When Pt2ZnAl2Si (P-4m2) is calculated with DFT-PBE, the net magnetic moment is 0.0 μB per atom.
When YRh3B2 (P6/mmm) is calculated with linear response in r2SCAN, the electron-phonon coupling λ is 0.75.
When Nb3Ga2 (P4/mbm, tetragonal) is calculated with PBEsol, Reuss's bound at 300 K, the Reuss bulk modulus at 300 K by PBEsol is 176.7 GPa.
When Mg2ScTaO6 (R-3, rhombohedral) is calculated with hybrid DFT (HSE06), the calculated least direct gap is 6.21 eV.